{"formula": "Al6C3N2", "sg": "R-3m, rhombohedral", "case": "Te_N, 1 out of 8", "xc": "HSE06", "remark": "doubtful: it includes the strain energy of another functional's geometry", "ΔE_sub [eV]": 6.22}
{"formula": "Cs2TlVSe4", "sg": "I-42m", "case": "Pb substituting for Tl, 1 in 4", "xc": "AM05+U", "net spin magnetisation per cell [μB]": 1.001, "largest local magnetic moment (spin contribution) [μB]": 1.048}
{"formula": "CGeSi", "sg": "P1, triclinic", "case": "As_Ge (site 3 of 4), 1 out of 8", "xc": "r²SCAN", "remark": "doubtful", "ΔE_sub [eV]": 0.53}
{"formula": "(100) Pt4V surface", "sg": "I4/m, tetragonal", "case": "9.2 Å thick film", "xc": "BEEF-vdW", "average DOS within approximately ±0.2 eV of the Fermi level [states/eV per atom]": 0.905}
{"formula": "In5Ir2", "case": "(001)-cut slab, ~11 Å thick, outermost In replaced by Ga", "xc": "HSE06", "workfunction [eV]": 4.21}
{"formula": "AgHgIS", "sg": "P212121, orthorhombic", "xc": "HSE06", "lattice constant a [Å]": 7.218, "length of lattice vector b [Å]": 7.845, "c [Å]": 8.832, "density ρ [g/cm³]": 6.208, "average nearest-neighbor distance ⟨dNN⟩ [Å]": 2.534, "shortest interatomic distance d_min [Å]": 2.361, "measured": "AgHgIS (high-temperature orthorhombic): density 6.67 g/cm³ (directly measured density)"}
{"formula": "Al3ScTe6", "sg": "R3, rhombohedral", "xc": "r²SCAN", "E_f [eV atom⁻¹]": -0.64}
{"formula": "Pt3Cu2", "sg": "P-3m1", "case": "(10-10) surface, 9.4 Å film", "xc": "HISS", "calculated electronic band gap [eV]": 0.00}
{"formula": "Ba2AgZn3Sb4", "sg": "C222", "case": "Sn substituting for Sb (site 1 of 3), 1 in 12", "xc": "r²SCAN", "lattice constant a [Å]": 7.092, "length of lattice vector b [Å]": 7.109, "c [Å]": 10.57, "average distance from the dopant site to its 4 nearest neighbors [Å]": 2.777, "change in average atomic volume [%]": -0.150}
{"formula": "(001) AgBaF5 surface", "sg": "P-1, triclinic", "case": "7.6 Å thick film", "xc": "AM05", "ionization potential (IP) [eV]": 8.21}
{"formula": "(11-20) GeInN2Zr4 surface", "sg": "P-6m2, hexagonal", "case": "8.1 Å thick film", "xc": "r²SCAN", "average DOS within approximately ±0.2 eV of the Fermi level [states/eV per atom]": 0.512}
{"formula": "PtV2Te6", "case": "neutral Te vacancy (next to 1 Pt and 2 V) in a sheet, 27-atom cell", "xc": "r2SCAN+D3(BJ)", "workfunction [eV]": 4.88}
{"formula": "BiTe2", "sg": "C2/m, monoclinic", "case": "two-dimensional crystal, 3-layer", "xc": "MACE-MPA-0+D3(BJ) (machine-learned potential)", "cleavage energy [J/m^2]": 0.63}
{"formula": "SZr", "sg": "P4/nmm, tetragonal", "case": "Au_Zr, 1 out of 16", "xc": "PBEsol", "ΔE_sub [eV]": 2.61}
{"formula": "As2Rb2Sn", "sg": "Ibam, orthorhombic", "case": "P_As, 1 out of 12", "xc": "HSE06", "lattice constant a [Å]": 7.529, "length of lattice vector b [Å]": 14.07, "c [Å]": 6.963, "average distance from the dopant site to its 2 nearest neighbors [Å]": 2.542, "change in average atomic volume [%]": -0.621}
{"formula": "Co2Ni4Pt", "sg": "Imm2, orthorhombic", "xc": "PBEsol", "E_f [eV atom⁻¹]": -0.01}
{"formula": "Cu3ScY2", "sg": "P4/mmm, tetragonal", "xc": "OFR2", "average DOS within approximately ±0.4 eV of the Fermi level [states/eV per atom]": 0.731}
{"formula": "(110) AsMgPt surface", "sg": "F-43m, cubic", "case": "10.7 Å thick film", "xc": "HSE06", "workfunction [eV]": 4.35}
{"formula": "CsK2Cl3", "sg": "Immm", "case": "(010) surface, 6.6 Å film", "xc": "optPBE-vdW", "ionization potential (IP) [eV]": 6.11}
{"formula": "As3Ba2La4N2", "sg": "I4/mmm, tetragonal", "xc": "PBEsol", "softest optical mode frequency at q = 0 (negative if unstable) [1/cm]": 37.69}
{"formula": "CoTa2", "sg": "I4/mcm, tetragonal", "case": "Ti_Ta, 1 out of 16", "xc": "r2SCAN+SOC", "ΔE_sub [eV]": 0.08}
{"formula": "CdZn4O5", "sg": "I-4", "case": "(100) surface, 14.7 Å film", "xc": "HSE03", "electron affinity (EA) [eV]": 4.74}
{"formula": "Ir2LaTa2", "sg": "I4/mmm, tetragonal", "case": "Ni_Ir, 5.56% Ni doping", "xc": "OFR2", "average DOS within approximately ±0.4 eV of the Fermi level [states/eV per atom]": 0.636}
{"formula": "OP4Sc5", "sg": "I4, tetragonal", "case": "Ta_Sc (13-fold site), 20% Ta doping", "xc": "PBEsol", "average DOS within approximately ±0.4 eV of the Fermi level [states/eV per atom]": 0.464}
{"formula": "(100) CdHg4S2Se3 surface", "sg": "I-4m2, tetragonal", "case": "8.5 Å thick film", "xc": "HSE06", "electron affinity (EA) [eV]": 4.47}
{"formula": "NbCr2W2", "sg": "Cm", "xc": "PBEsol", "E_f [eV atom⁻¹]": 0.07}
{"formula": "MoPt2", "case": "(001)-cut slab, ~12 Å thick, outermost Pt replaced by Pd", "xc": "PBEsol", "average DOS within approximately ±0.2 eV of the Fermi level [states/eV per atom]": 0.945}
{"formula": "Ge4Nb4TaZr", "sg": "P4/m, tetragonal", "xc": "LAK", "remark": "doubtful: the average over energy may be far from the value at the Fermi level itself, and can even change the other way", "average DOS within approximately ±0.4 eV of the Fermi level [states/eV per atom]": 0.456}
{"formula": "HNZr", "sg": "P4/nmm, tetragonal", "xc": "HSE06", "calculated electronic band gap [eV]": 0.86}
{"formula": "(100) AgMgRbTe2 surface", "sg": "I-4m2, tetragonal", "case": "6.7 Å thick film", "xc": "HSE06", "calculated electronic band gap [eV]": 1.25}
{"formula": "BiScTe3", "sg": "R3m", "case": "sheet, 1 layer", "xc": "LDA", "remark": "doubtful", "electron affinity (EA) [eV]": 4.73}
{"formula": "AlGa2O6Sc", "sg": "R3, rhombohedral", "xc": "r²SCAN", "electron effective mass [m₀]": 0.39}